NbPd8(100) [I4/mmm, no. 139], 16.5 Å thick film
functional: HSE06
remark: doubtful: it includes the strain energy of another functional's geometry
surface energy per unit area: 1.78 J/m2